{"formula": "hydroxylated α-cristobalite SiO₂(101) (single silanols, 4.9 OH/nm²)", "case": "band of the umbrella of CH3 bonded to O (2 modes per cell) at the reacting site after the step O-Hf(OMe)3* → O-HfH(OMe)2* + H2C=O (earlier: Hf(OMe)4 monomer binds at O-H and loses OMe as MeOH), lateral cell size 1.6 nm²", "xc": "r2SCAN+rVV10", "remark": "such values missed their lab check in r2SCAN+rVV10; the product may have lower forms", "harmonic wavenumber (intensity-weighted mean) [cm-1]": 1467, "harmonic wavenumber with D in place of H [cm-1]": 1092}
{"formula": "hydroxylated monoclinic HfO2(-111), with 2.3 terminal OH and 2.3 bridging OH per nm²", "case": "band of the antisymmetric C-F stretch of CF bonded to C and two F (the higher in wavenumber of 2 such; one mode per cell) at the reacting site after the step OH* + CF3COOH → O2CCF3* + H2O, 1.3 nm² cell", "xc": "rev-vdW-DF2", "remark": "such values missed their lab check in r2SCAN+rVV10; the product may have lower forms", "harmonic wavenumber [cm-1]": 1171}
{"formula": "β-phase Si₃N₄ (0001) surface with areal densities of 6.0 NH₂/nm² and 6.0 NH/nm²", "case": "band of the N-H stretch of weakly hydrogen-bonded NH bonded to Hf and Si (one mode per cell) at the reacting site after the step N-Hf(NH2)(NMe2)2* + NH3 → N-Hf(NH2)2(NMe2)* + HNMe2 (earlier: Hf(NMe2)4 binds at N-H and loses NMe2 as HNMe2, then NH3 replaces the grafted group's NMe2 with NH2, releasing HNMe2), lateral cell size 1.5 nm²", "xc": "GGA-PBEsol", "remark": "such values missed their lab check in r2SCAN+rVV10; another conformer than in r2SCAN+rVV10; the product may have lower forms", "harmonic wavenumber [cm-1]": 3432}
{"formula": "Si(100)-(2×1), with one H on each dimer atom", "case": "gain peak (mostly the C-C stretch of CH bonded to two C and Ru) in the infrared difference spectrum (after less before, reacting groups only, field normal to the surface, 20 cm-1 line width) of the step Si-H* + Ru(EtCp)(dmpd) → Si-Ru(EtCp)* + Hdmpd (dmpd = 2,4-dimethylpentadienyl), 1.2 nm² cell", "xc": "r2SCAN+rVV10", "remark": "the product may have lower forms", "harmonic wavenumber [cm-1]": 1382}